Simulation summary

GaAl2P3 [Imm2] was studied in r²SCAN, where its mean atomic volume equals 20.4 A^3/atom.